Computed values

Hf4CuGa(101) surface (space group No. 124), 6.1 Å thick; PBEsol; surface energy: 1.99 J/m²
YRh2Zn2(100) surface (space group No. 127), 18.0 Å thick; r²SCAN-L (remark: doubtful: it includes the strain energy of another functional's geometry); surface energy: 1.72 J/m²
NaLiBe2P2(11-20) surface (space group No. 164), 5.5 Å thick; LDA (remark: doubtful: it includes the strain energy of another functional's geometry); surface energy: 1.05 J/m²
Rh4Cu(110) surface (space group No. 87), 12.6 Å thick; rev-vdW-DF2 (remark: doubtful: it includes the strain energy of another functional's geometry); surface energy: 2.81 J/m²